{"compound": "bismuth iodate sulfate", "space_group": "P2₁/c, #14", "method": "r2SCAN+rVV10", "computed band gap [eV]": 3.66}
{"compound": "anti-K2NiF4-type K₄OBr₂", "method": "DD-r2SCANH with spin-orbit coupling", "computed band gap [eV]": 4.15}
{"compound": "ThIrSb", "space_group": "P6₃mc, #186", "method": "HSE", "computed band gap [eV]": 0.00}
{"compound": "InO(NO₃)", "space_group": "P2/c, #13", "method": "r2SCAN+rVV10", "computed band gap [eV]": 2.73}
{"compound": "ordered SnTe₀.₂S₀.₈", "space_group": "Cmc2₁, #36", "method": "HSE", "computed band gap [eV]": 1.47}
{"compound": "Rb₂KBi₂ScS₆", "space_group": "P-3m1, #164", "method": "HSE", "computed band gap [eV]": 2.34}
{"compound": "Li4Cu2Te3", "space_group": "P-3m1", "method": "r2SCAN+D4", "computed band gap [eV]": 1.62}
{"compound": "TlCdAsSe₃", "space_group": "Pmn2₁, #31", "method": "r2SCAN+rVV10", "computed band gap [eV]": 1.43}
{"compound": "K2AuAl3Te6", "space_group": "C2/c", "method": "r2SCANh", "computed band gap [eV]": 2.60}
{"compound": "MgCdZnAs2", "space_group": "P21/m", "method": "HSE", "computed band gap [eV]": 0.66}
{"compound": "TiGe₇O₁₆", "space_group": "P2/m, #10", "method": "HSE", "computed band gap [eV]": 3.19}
{"compound": "SnB12Cl12", "space_group": "R3", "method": "HSE", "computed band gap [eV]": 3.97}